When the surface reaction CH3CH2I* → CH2CH2I* + H* on the (110) face of molybdenum with 1.1 preadsorbed C6H5CH3 per nm² (1.75 nm² cell) is calculated with r2SCAN+rVV10//rev-vdW-DF2 (remark: the same calculation in rev-vdW-DF2 missed its lab check on clean surfaces' barriers; the path may rise further; only an estimate, as no saddle converged; further bonds break past the saddle), the Ea from the adsorbed reactant is 0.09 eV.

When the elementary step N2O* → N2* + O* on the Ru(0001) surface precovered by 3.1 Me-amd nm⁻² (1.59 nm² cell, Me-amd: N,N'-dimethylacetamidinate) is calculated with RPBE//rev-vdW-DF2 (remark: the saddle has no imaginary mode on a rigid slab; the saddle is mainly another motion than the bond's breaking; the reactant is unbound in this method, so this means little), the Ea from the adsorbed reactant is 0.00 eV.

We ran rev-vdW-DF2 on the reaction Ir(hfac)(CO)2* → Ir(hfac)(CO)* + CO* on Ir(111) precovered with 1.2 hfac per nm² (1.61 nm² cell, hfac: hexafluoroacetylacetonate) (remark: this method missed its lab check on clean surfaces' barriers) and found that its Ea from the adsorbed reactant is 0.38 eV, its apparent activation barrier, referenced to the gas-phase reactant is -2.47 eV and its ΔEa,app (covered − clean), with gas-phase reference states is 0.06 eV.

When the reaction Rh(hfac)(CO)2* → Rh(CO)2* + hfac* on Rh(211) precovered with 5.6 O per nm² (1.78 nm² cell, hfac: hexafluoroacetylacetonate) is calculated with RPBE//rev-vdW-DF2 (remark: DFT didn't follow the whole path; the reactant is unbound in this method, so this means little), the Ea from the adsorbed reactant is 1.12 eV.

We ran rev-vdW-DF2 on the reaction Al(CH3)3* → Al(CH3)2* + CH3* on Al-terminated RuAl(100) precovered with 2.5 (EtCp) per nm² (1.61 nm² cell) (remark: this method missed its lab check on clean surfaces' barriers; the barrier may be far too high, as the path may not begin at the reactant's lowest pose; the saddle has no imaginary mode on a rigid slab; the layer rearranges into a higher form than its reference, and a lower one may exist; the search may have missed a lower arrangement of the layer) and found that its Ea from the adsorbed reactant is 0.83 eV.